Calculated properties

hexagonal palladium silicide by PBEsol => density of states within about 0.2 eV of the Fermi energy 0.197 states/eV per atom